Simulation summary

We ran DFT-r2SCAN on ScPSe in Pnma, orthorhombic and found that its formation energy is -1.4 eV/atom. We ran DFT-r2SCAN on BaSc2OTe2 in P4/mmm, tetragonal and found that its formation energy is -2.1 eV/atom. When Zn5Ga16Sn3SbAs23 in P1 is calculated with DFT-r2SCAN, the formation energy is -0.4 eV/atom. When Ta6Au2C3 in R-3m, rhombohedral is calculated with DFT-r2SCAN, the formation energy is -0.5 eV/atom.